Calculated properties

HSE06 predicts that the (100) facet of Ba-Sn-Bi compound Ba₂SnBi₂ (Cmc2₁, #36) (d_slab = 9.4 Å) has a nearest-neighbor distance averaged over all atoms of 3.173 Å, a distance between the top and bottom atomic planes of the slab of 8.006 Å and a minimum interatomic distance of 2.949 Å.
r2SCAN gives the (100) surface of Ta4MoC4 (I4/m) (10.4 Å film) a surface energy per unit area of 2.77 J/m^2.
PET-MAD-S 1.6 (machine-learned potential) gives Cu5Ge (Cmmm) a volume per atom of 12.1 Å^3/atom.
LDA gives scandium incorporated on the cadmium sublattice in chalcopyrite As₂CdGe (1 out of 10) (remark: doubtful: it includes the strain energy of another functional's geometry) a substitutional energy of -0.63 eV.
BEEF-vdW predicts that Pd substituting for Co (next to 9 Co and 3 Ni) in Co3Ni3Cu (R3m) (16.7% Pd) has a near-Fermi-level density of states (DOS, window half-width ≈ 0.4 eV) of 1.123 states/eV per atom, a spin polarization around the Fermi energy of -64.84 %, a net magnetic moment of the simulation cell (spin only) of 11.91 μB and a maximum spin magnetic moment on a single atom of 1.718 μB.
r2SCAN predicts that a neutral iridium vacancy defect in Zr-Ir-Co compound Zr₂IrCo (R3̄m, #166) (supercell size: 32 atoms) has a near-Fermi-level density of states (DOS, window half-width ≈ 0.4 eV) of 0.547 states/eV per atom, a net magnetic moment of the simulation cell (spin only) of 0.000 μB and a maximum spin magnetic moment on a single atom of 1.712 μB.
PBEsol predicts that silicon incorporated on the carbon sublattice (site 2 of 2) in titanium molybdenum carbide TiMoC₂ (R3m, #160) (dopant: Si, 7.14%) has a near-Fermi-level density of states (DOS, window half-width ≈ 0.4 eV) of 0.146 states/eV per atom.
MS0 predicts that an ultrathin sheet of GeI₂ (P6₃mc, #186) (1L) has a directionally averaged hole effective mass (harmonic mean) of 0.825 m0.